Calculated properties

At the CAM-B3LYP level, K3Sc3Se2STe3 (space group Cm) (remark: doubtful: it includes the strain energy of another functional's geometry) shows a ΔE_mix vs. R3m KScSeTe and R3m KScSTe of 0.642 meV per atom.